Simulation summary

cubic Rb2SnI6 by r²SCAN+rVV10 shifted to the HSE06 gap => direct optical absorption coefficient α at λ = 589 nm 7.7 per μm, photovoltaic efficiency limit of a 0.5 μm film from direct optical transitions 13.4 %
SrEuCd2Sn2 (P3m1) by DFT-r2SCAN => DOS at the Fermi level (SOC included) 0.14 per eV per atom
Cs3HgH5 (I4/mcm) by DFT-HSE06 => calculated smallest direct gap 3.74 eV, calculated fundamental gap including spin–orbit effects 3.69 eV, calculated SOC-corrected minimum direct gap 3.74 eV
Zr4C2AsS (P-6m2) by DFT-r2SCAN => atomic volume 16.0 Å³/atom
BaPuBr4 (C2/c) by r²SCAN+rVV10 => shortest Pu–Br bond length 3.09 angstrom, shortest Ba–Br bond length 3.28 angstrom
Pa2ICl8 (C2/m) by r²SCAN+rVV10 shifted to the HSE06 gap => refractive index (589 nm, 38° from c) 1.62, refractive index for 589 nm light polarised at an angle of 27° to the a-axis 1.94, refractive index nb at 589 nm 1.98
Sc3IrAg2 (Cmmm) by DFT-r2SCAN => dip position in the reflection spectrum 470 nm, reflectivity at the bottom of the spectral dip 30 %
Ba2BiAs2 (Cmmm) by r²SCAN+rVV10 => maximum ρλ over the transport axes 37.3 ×10⁻¹⁶ Ω m²
Sc4PtZnGa2 (R-3m) by DFT-r2SCAN => interband ε2 at 0.5 eV 49, interband ε2 at 0.75 eV 28, interband ε2 at 1 eV 24, interband ε2 at 1.25 eV 22, interband ε2 at 1.5 eV 19, interband ε2 at 2 eV 17
Ca2Ni2Sn (Cmmm) by DFT-r2SCAN => DOS at the Fermi level (SOC included) 0.58 per eV per atom
Ba2Pd3PtSb4 (P-4m2) by DFT-r2SCAN => maximum ρλ over the transport axes 83.0 ×10⁻¹⁶ Ω m²
C8H6BrNS2 (P21) by r²SCAN+rVV10 => energy above the hull (EAH) 262 meV per atom, cohesive energy 4.87 eV atom⁻¹, density ρ 1.98 g/cm^3